## bare cubic TaN(100), distorted, surface Ta atom (bonded to 5 N, and to N of the adsorbate; 0.5 Å below the adsorbate-free surface's top heavy atom; one of 3 alike) beside intact adsorbed Zr(NEtMe)4, coverage 0.65 per nm²
PBEsol ΔSCF on r²SCAN+rVV10 geometries results
remark: its lab check passed, but had no case like this; the thin slab distorts; the surface is metastable, as it has a lower form; the slab is probably too thin, so it may be 0.4 eV off
Ta 4f7/2 CLS relative to the substrate component: -0.11 eV